Computed values

| crystal | symmetry | case | method | remark | result |
|---|---|---|---|---|---|
| CCCC/Ru(10-15) adsorption system | - | - | rev-vdW-DF2 | - | shortest bond from adsorbate C to surface Ru 2.06 Å; longest C-C bond length within the adsorbate 1.47 Å |
| elementary step *Al(CH3CH(CH2)CH3)2Cl → *Al(CH3CH(CH2)CH3)Cl + *CH3CH(CH2)CH3 over the Al–Rh-terminated RhAl (110) facet | - | - | r2SCAN+rVV10//rev-vdW-DF2 | the same calculation in rev-vdW-DF2 missed its lab check; an adsorbate has partly split | activation barrier from the adsorbed reactant 0.55 eV |
| the gas-phase ion-pair formation e⁻ + GaMe2(CF3) → GaMe(CF3)⁺ + CH3⁻ + e⁻ | - | - | CCSD(T)//ωB97X-D3(BJ) | not checked against measurements | thermochemical threshold energy at 0 K 10.31 eV |
| gaseous SnMe3(SiH3) | - | name: trimethyl(silyl)tin | ωB97M-V without VV10//ωB97X-D3(BJ) | - | dipole moment 0.85 D |
| the gas-phase reaction Y(MeCp)3 + HF → Y(MeCp)2F + MeCpH | - | - | ωB97M-V//PBE0-D3(BJ) | not checked against measurements | reaction enthalpy at 298 K -45.1 kJ/mol; Gibbs energy of reaction at 298 K and 1 bar -65 kJ/mol; Gibbs energy of reaction at 500 K and 1 bar -78 kJ/mol; Gibbs energy of reaction at 700 K and 1 bar -91 kJ/mol |
| wurtzite GaN alloyed with Ca and Zr at 8.33% and 8.33% of the cation sites, respectively | - | (0001) film, 0% biaxial strain, one Ga40Ca4Zr4N48 SQS | DFT (PBEsol) | not checked against measurements | static permittivity perpendicular to c (at fixed strain) 11.22; static permittivity along c (at fixed strain) 13.45 |
| amorphous indium gallium zinc oxide with an atomic ratio of In:Ga:Zn = 5:1:3 | - | In atom (with a share of the trapped electrons; neighbours O at 2.21, 2.21, 2.22, 2.22 and 2.27 Å; nearest metal In at 2.84 Å; 2.5 Å from the defect) at an O vacancy holding one H (charge -1; as H on metal; the missing O was bonded to 3 In and 1 Zn; nearest metals In at 1.9 Å, Zn at 2.3 Å, In at 2.3 Å, In at 2.5 Å and In at 3.7 Å) | r2SCAN meta-GGA | a learned potential made the glass; it may ionize in a larger cell; metals trap two of the electrons, and in HSE06 such forms are almost never as stable as charge +1 | gain of s electrons in the atom's sphere (relative to the same atom without the defect) 0.08 |
| Y substituting for Hf paired with an O vacancy at the 180° domain wall on (100) in polar orthorhombic (Pca2₁) HfO2 | - | with the tetragonal pattern reversed and the polar layers in register, charge +1, defect at (0, 0, 0) and (0.25, -0.25, -0.25) of the non-polar parent's cell, 3-fold O site, one defect per 51 Å² of wall | LDA on r2SCAN+rVV10 geometries | not checked against measurements; the defect changes its form as the wall passes; a layer can be half reversed, so the wall's places are only nominal; the wall slides freely from some places; the wall is held partway through a step, so it depends on the defects' spacing; uncorrected for its images' field, which can attract the wall | binding energy to the wall (positive if they attract) 0.901 eV |
| α-quartz SiO2 | - | B–Cu defect pair (B_Si–Cu_i), ground-state structure at each charge state q | r2SCAN meta-GGA | not checked against measurements | relaxation volume (charge 0) -4.0 Å³; slope of the formation energy with tensile biaxial strain in the (001) plane (charge 0) -2 meV/%; slope of the formation energy with tensile strain under uniaxial stress along [100] (charge 0, minimum over orientations) -24 meV/%; slope of the formation energy with tensile strain under uniaxial stress along [100] (charge 0, maximum over orientations) 15 meV/% |
| InGaZnO4 quenched into the amorphous state at 3 K ps⁻¹ | - | O atom (neighbours Ga at 1.87 Å (which has 5 O), Zn at 1.91 Å (4 O), In at 2.05 Å (5 O); 2.52 Å from the defect) at interstitial H (charge 0; as H on metal; nearest metals Zn at 1.8 Å, Ga at 2.7 Å, Zn at 2.8 Å, Ga at 3.1 Å and Ga at 3.2 Å) | HSE06 on r2SCAN geometries | a learned potential made the glass; this form is never the stable one in HSE06 | isotropic ¹⁷O hyperfine coupling -26.8 MHz; principal ¹⁷O hyperfine value (smallest in size) -16.9 MHz; principal ¹⁷O hyperfine value (middle in size) -17.4 MHz; principal ¹⁷O hyperfine value (largest in size) -46.2 MHz |
| hafnon (HfSiO4) | - | H interstitial (H_i), charge +1, C1 symmetry, local vibrational mode: the 3rd highest of 4, a bend or wag of H across its bond to O, in a phonon gap | r2SCAN meta-GGA | its lab check passed, but had no case like this | harmonic wavenumber 817 cm-1; harmonic wavenumber (¹⁸O in place of ¹⁶O at an O 1.00 Å from the defect's H) 812 cm-1 |
| Al substituting for Sc at the coincidence interface of Al3Sc(111) with Ti(0001) | - | one antisite atom per 0.87 nm², matched at 1:4 surface cells, rotated by 0°, Ti strained by -1.6% and -1.6% | r2SCAN meta-GGA | this method missed its lab check; an idealized interface, with no sites tried inside the Ti; the conductor would break within itself first | Rice-Wang change in the work of separation per antisite atom (negative if embrittling) (antisite atom on the Ti fracture surface) 1.48 eV; change in the work of separation per area (antisite atom on the Ti fracture surface) 0.27 J/m² |
| rearranged amorphous Si3N4 with NH2 and NH groups | - | recoil ejection of NH from the surface, single trajectory, recoil energy 10.53 eV, whole NH group kicked along the outward surface normal, 2 N–Si bonds to the surface, group's N atom 2.12 Å below the topmost atom, 1.16 nm² cell, 0 K | r2SCAN molecular dynamics | a learned potential made the glass | force pulling the NH back (at 4.76 fs) 5.27 eV/Å; force pulling the NH back (at 10.19 fs) 5.59 eV/Å; force pulling the NH back (at 16.77 fs) 3.38 eV/Å; force pulling the NH back (at 24.98 fs) 1.46 eV/Å; force pulling the NH back (at 33.95 fs) 1.14 eV/Å; force pulling the NH back (at 44.98 fs) 0.72 eV/Å |
| clean Cu(100) | - | ordered monolayer of the phosphonic acid C6H7O3P (R-PO(OH)2 → RPO3* + H2, R = phenyl), 2-molecule cell, 4.51 molecules/nm² | r2SCAN+rVV10 on rev-vdW-DF2 geometries | this kind of calculation missed its lab check; such changes were mostly too negative | change in work function on coating -0.05 eV |
| gas-phase dissociative ionization e⁻ + TeH(vinyl) → TeH + C2H3⁺ + 2 e⁻ | - | - | CCSD(T)//ωB97X-D3(BJ) | not checked against measurements | thermochemical threshold energy at 0 K 11.18 eV |
| one Nb atom on free-standing monolayer 1H-TaS2 with O in place of one S of the upper face | - | - | RPBE on rev-vdW-DF2 geometries | not checked against measurements | barrier to pass through the sheet from where it lands (from above) 3.06 eV; barrier to pass through the sheet from where it lands (from below) 2.81 eV |
| gas-phase reaction Bi(OH) → Bi + OH | - | - | a collision-limit estimate on CCSD(T)//PBE0-D3(BJ) | not checked against measurements | log10 of an upper bound on the high-pressure rate constant in s⁻¹ (200 °C) -13.0; log10 of an upper bound on the high-pressure rate constant in s⁻¹ (300 °C) -8.1; log10 of an upper bound on the high-pressure rate constant in s⁻¹ (400 °C) -4.7 |
| (Zn, Nb)-codoped GaN in the rocksalt structure (33.3% and 16.7% of cation sites, respectively) | - | zero external stress, random alloy modelled by one Ga24Zn16Nb8N48 SQS | r2SCAN+rVV10 | this method missed its lab check | energy relative to the wurtzite phase 478.5 meV per formula unit |
| gas-phase dissociation PH(OMe)⁻ → P(OMe) + H⁻ | - | - | ωB97M-V//ωB97X-D3(BJ) | not checked against measurements | dissociation energy at 0 K 3.23 eV |
| two H at a single O vacancy site in amorphous In Ga Zn oxide with In, Ga and Zn in the atomic ratio 5:1:6 | - | site average, E_F at the conduction-band edge, referenced to ½O2 and ½H2 | HSE06 (relaxed in HSE06) | a learned potential made the glass; not checked against measurements; some of its traps are shallow in r2SCAN, and may ionise in a larger cell | formation energy (charge 0) 3.36 eV |
| N_O defect in a-In-Ga-Zn-O with a cation ratio of In:Ga:Zn = 3:2:1 | - | O site, original bond lengths Ga–O 1.88 Å, Zn–O 1.98 Å, In–O 2.36 and 2.58 Å, E_F at the CBM, referenced to ½N2 and ½O2 | DD-PBE0 | a learned potential made the glass; not checked against measurements, and a related check on crystals missed; a single hole may be bound too weakly; one site in one model | formation energy (charge 0) 4.41 eV |
| neutral Li atom interacting with a neutral Kr atom in vacuum | - | classical trajectories on the repulsive branch of the lowest potential curve found, at the stated c.m. energy | scalar-relativistic CCSD(T) | not checked against measurements | momentum-transfer cross section (at 100 eV) 2.06 Å²; momentum-transfer cross section (at 300 eV) 0.991 Å²; momentum-transfer cross section (at 1000 eV) 0.395 Å²; momentum-transfer cross section (at 3000 eV) 0.143 Å² |
| clean NiAl(110) surface | - | Si atom (in H7NSi3; bonded to 2 H and N, and to 2 Ni and Al of the surface) of reacted trisilylamine (split into H7NSi3 (on Al and Ni) and 2 × H (on Ni)), adsorbed at an areal density of 1.08/nm² | r2SCAN+rVV10 | other products may be lower | height above the adsorbate-free surface's top heavy atom 1.7 Å |
| CH3NH adsorbed on the Si-terminated Mo5Si3(110) surface | - | - | RPBE//rev-vdW-DF2 | the same calculation in rev-vdW-DF2 missed its lab check | formation energy (against CH4(g), NH3(g) and H2(g)) 0.42 eV |
| gaseous WCl2(OH) | - | name: dichloro(hydroxo)tungsten | CCSD(T)//ωB97X-D3(BJ) | not checked against measurements | vertical ionization energy 8.22 eV; vertical electron affinity 1.25 eV |
| anion dissociation (WI3⁻ → WI2⁻ + I, gas phase) | - | - | ωB97M-V//ωB97X-D3(BJ) | not checked against measurements | dissociation energy at 0 K 3.08 eV |
| wurtzite AlN | - | substitutional Sn on the Al site (Sn_Al), q = -1, without phonon-carrier scattering, orientational average | HSE06 (partly with r2SCAN force constants) + T-matrix and Boltzmann transport | the same calculation in r2SCAN missed its lab check on dopants that give free carriers; the defect's scattering is probably a little low | lattice thermal conductivity at 300 K (1e17 defects/cm³) 336 W/(m K); lattice thermal conductivity at 300 K (1e18 defects/cm³) 315 W/(m K); lattice thermal conductivity at 300 K (1e19 defects/cm³) 234 W/(m K); lattice thermal conductivity at 300 K (1e20 defects/cm³) 95.2 W/(m K) |
| second intermediate in the aqueous cleavage of the Si-Si bond of SiF-Si at a corner of a ten-atom cage cut from silicon and capped with H, as on a (111) face (a cluster model of silicon) by HF | - | 3 further explicit waters, etchant at 1 mol/L, associative path; at this point: with the bond broken and a new group on the center | B3LYP-D4/C-PCM | - | Si-Si distance (bond to the leaving group) 3.795 Å |
| HfCl4 adsorbed on fluorinated rutile TiO2(110), with 5.2 terminal F and 5.2 bridging F per nm² | - | coverage 0.87 per nm², intact | RPA@PBEsol//r2SCAN+rVV10 | not checked against measurements; depends on the slab's thickness; the surface is metastable, as it has a lower form | adsorption energy (negative if bound) -0.54 eV |
| neutral C atom interacting with a neutral Ba atom in vacuum | - | energetically lowest electronic state obtained | scalar-relativistic r2SCAN | - | highest occupied orbital energy (0.15 Å apart) -1.58 eV; highest occupied orbital energy (0.2 Å apart) -1.76 eV; highest occupied orbital energy (0.25 Å apart) -1.52 eV; highest occupied orbital energy (0.3 Å apart) -3.18 eV; highest occupied orbital energy (0.35 Å apart) -3.36 eV; highest occupied orbital energy (0.4 Å apart) -3.43 eV |
| Sr3Hf2O7 in the Ruddlesden-Popper structure | - | fully relaxed | HSE06 on r2SCAN+rVV10 geometries | not checked against measurements | energy relative to 2 perovskite SrHfO3 + 1 rock-salt SrO 37.6 meV per formula unit |
| CsCl-type LuPd | Pm-3m | crystal structure from r2SCAN | r2SCAN + Boltzmann transport with a constant mean free path | this method missed its lab check | apparent carrier density from the size of the mean Hall coefficient at 295 K 8.45 ×10²² cm⁻³; Hall mobility at 295 K per nm of mean free path 0.878 cm²/(V s) |